DFT results

When VWGe2Si2 [C2/m] is calculated with hybrid DFT (HSE06), the density of states within about 0.2 eV of the Fermi level is 0.276 states/eV per atom.